We ran PBEsol on the indium gallium aluminum nitride In₂GaAl₃N₆ [Cm, no. 8] (-1.2% uniaxial strain along [100]) and found that its maximum distance from N to its first-shell neighbors is 2.164 Å and its average transverse strain is 0.332 %.
When SrCaHg₄Bi₄ intermetallic [P2/m, no. 10] (on the lattice of SrCaCd4Bi4) is calculated with PBE (remark: doubtful), the mean density of states in a window of roughly ±0.2 eV centred on EF is 0.146 states/eV per atom.
We ran rev-vdW-DF2 on the tungsten molybdenum selenide W₃MoSe₈ [Pmm2, no. 25] (+3% biaxial strain in the (010) plane) and found that its average volume per atom is 21.5 Å^3/atom.
We ran MACE-MPA-0 (machine-learned potential) on Hf5ZrN6 [P4/mmm] and found that its ΔEf is -1.80 eV/atom.
We ran PBEsol on the yttrium indium gallium nitride Y₃InGa₂N₆ [P3m1, no. 156] and found that its average electron effective mass is 0.19 mₑ.
When WTa₃Si₂Ge₂ [Pm, no. 6] is calculated with vdW-DF-cx (remark: doubtful: it includes the strain energy of another functional's geometry), the ΔEf is -0.15 eV/atom.
We ran revPBE on SiPd [P6₃/mmc, no. 194] (remark: doubtful) and found that its mean Fermi velocity ⟨vF⟩ is 7.375 10⁵ m/s.
When chalcopyrite-type zinc tin phosphide is calculated with PBEsol, the harmonic mean of the directional hole effective masses is 0.145 mₑ.
We ran rev-vdW-DF2 on PbSnCS [R3m, no. 160] and found that its average volume per atom is 24.3 Å^3/atom.
When a sheet of BiSbS3 (+0.75% uniaxial strain in its plane, at right angles to a shortest lattice vector) is calculated with PBE, the calculated bandgap energy is 0.80 eV.
When Pt₂CuAl intermetallic [P4/mmm, no. 123] is calculated with LDA, the average volume per atom is 13.4 Å^3/atom.
We ran PET-OMat-S (machine-learned potential) on the zirconium hafnium oxide ZrHfO₄ [P4̄m2, no. 115] (+1% biaxial strain in the (001) plane) (remark: without LO-TO splitting) and found that its ω_max(Γ) is 621 cm^-1.
When zinc(II) oxide (+1% uniaxial strain along [0001]) is calculated with PBE, the wavenumber of the lowest-lying optical phonon at the Brillouin zone centre (negative if imaginary) is 92.66 cm^-1.
We ran PBEsol on SiGe [P3m1, no. 156] (+2% biaxial strain in the (10-10) plane) and found that its elastic strain energy is 9.281 meV atom⁻¹ and its ⟨σ∥⟩ (tension positive) is 3.379 GPa.
As measured, unstrained NaCl (rock-salt, Fm-3m) has a band gap of 8.5 eV (approximate). We ran GW (G0W0@PBE) on table salt (-1.5% uniaxial strain along [111]) and found that its calculated smallest direct gap is 8.086 eV.
We ran PBEsol on TiTaGe₂Si₂ [C2, no. 5] and found that its a-axis lattice constant is 4.869 Å, its b-axis lattice constant is 8.417 Å, its length of lattice vector c is 4.978 Å, its density is 8.025 g/cc, its average nearest-neighbour interatomic distance is 2.573 Å and its lattice parameter β (conventional cell) is 119.2 degrees.